Q: What does WC give for TiCrC2 (space group R-3m)?
A: The electronic density of states near the Fermi level (within about 0.4 eV) is 0.552 states/eV per atom.

Task: estimate the PBEsol result for a Cd substitutional on In (Cd$_{In}$) in trigonal Al1 C1 In1 O1 (space group P3m1, no. 156) (1 in 9) (remark: doubtful).
Answer: electronic density of states near the Fermi level (within about 0.4 eV) 0.157 states/eV per atom

Q: What does LDA give for a neutral In self-interstitial (In$_{i}$) in rhombohedral Ga1 In1 P1 Sb1 (space group R3m, no. 160) (28-atom cell)?
A: The electronic density of states near the Fermi level (within about 0.4 eV) is 0.169 states/eV per atom.

Q: What does PBE give for trigonal Hf1 N2 Zr1 (space group P$\bar{3}$m1, no. 164)?
A: The electronic density of states near the Fermi level (within about 0.4 eV) is 0.247 states/eV per atom.

Task: estimate the PBE result for a Ga substitutional on Pb (Ga$_{Pb}$) in orthorhombic Ge2 Pb1 Si1 (space group Pmm2, no. 25) (1 in 8).
Answer: electronic density of states near the Fermi level (within about 0.4 eV) 0.149 states/eV per atom

Task: estimate the r2SCAN result for a Sb substitutional on Te (Sb$_{Te}$) in frohbergite (FeTe$_2$) (1 in 16).
Answer: electronic density of states near the Fermi level (within about 0.4 eV) 0.324 states/eV per atom

Task: estimate the r2SCAN result for a Pb substitutional on Al (Pb$_{Al}$) (site 2 of 3) in trigonal Al3 Ga3 N5 P1 (space group P3m1, no. 156) (1 in 9).
Answer: electronic density of states near the Fermi level (within about 0.4 eV) 0.090 states/eV per atom

Task: estimate the PBEsol result for the neutral F interstitial (F$_{i}$) in trigonal Ge2 Sn1 (space group P3m1, no. 156) (24-atom cell).
Answer: electronic density of states near the Fermi level (within about 0.4 eV) 0.136 states/eV per atom

Q: What does r2SCAN give for a neutral vanadium-site vacancy (v$_{V}$) in A15 V$_3$Ir (32-atom cell)?
A: The electronic density of states near the Fermi level (within about 0.4 eV) is 0.769 states/eV per atom.

Task: estimate the r2SCAN+D3(BJ) result for Ag3Sn (space group P-6m2).
Answer: electronic density of states near the Fermi level (within about 0.4 eV) 0.261 states/eV per atom

Task: estimate the r2SCAN+D3(BJ) result for a neutral C-site vacancy (V$_{C}$) (site 1 of 3) in trigonal C6 Ta5 Zr1 (space group P$\bar{3}$m1, no. 164) (48-atom cell).
Answer: electronic density of states near the Fermi level (within about 0.4 eV) 0.278 states/eV per atom

Q: What does rev-vdW-DF2 give for a neutral Te-on-Nb antisite in NbWSe2Te2 (space group P3m1) (24-atom cell)?
A: The electronic density of states near the Fermi level (within about 0.4 eV) is 0.314 states/eV per atom.